Calculated properties

Within revTPSS, TiGe2O6 in No. 21 is found to have an ω_max(Γ) of the simulation cell of 1016 cm^-1. Within PET-MAD-S 1.6 (machine-learned potential), a (10-11)-oriented Pd3S2 surface in No. 155 (17.5 Å film) is found to have a surface energy per unit area of 0.6 J m⁻². Within DFT (r2SCAN), ZnIn2S4 in P-42m is found to have a calculated VBM–CBM gap of 2.0 eV. Measurements on ZnIn2S4 (phase not stated) find a band gap of 2.2 eV. Sn at the Ge position in Pt2PdGe in No. 69 (1 in 8) was studied in MS-PBEl (remark: doubtful: it includes the strain energy of another functional's geometry), where its ΔE_sub equals 0.1 eV. a (100)-oriented Y2Au2Pb surface in No. 136 (7.9 Å film) was studied in PET-OMat-S (machine-learned potential) (remark: doubtful), where its surface energy per unit area equals 1.0 J m⁻². Na2TaNbO6 in No. 146 was studied in DFT (LDA), where its effective mass of electrons equals 0.62 m_0. BaMg2AgGa in No. 107 was studied in hybrid DFT (HSE06), where its density of electronic states g(E) within roughly 0.4 eV on either side of the Fermi level equals 0.542 states/eV per atom. Sb substituting for Se (next to 1 In) in YInSe3 in P3m1 (1 in 27) was studied in PBEsol0 (remark: doubtful), where its calculated maximum gap around the Fermi energy equals 1.242 eV and its calculated gap between the highest occupied and lowest unoccupied levels equals 1.242 eV. a (010)-oriented PtPd4Bi surface in No. 12 (8.5 Å film) was studied in rev-vdW-DF2, where its density of electronic states g(E) within roughly 0.2 eV on either side of the Fermi level equals 1.016 states/eV per atom. CaCu2P2 in P4/nmm was studied in DFT (r2SCAN), where its ΔHf equals -0.6 eV per atom. AgAu3In8 in No. 89 was studied in SG4, where its ΔHf equals -0.2 eV per atom. A thin film exposing the (001) face of CaRuO3 (calcium ruthenium trioxide) (about 8 Å thick) was studied in HSE03, where its net magnetization equals 0.4 μB per atom.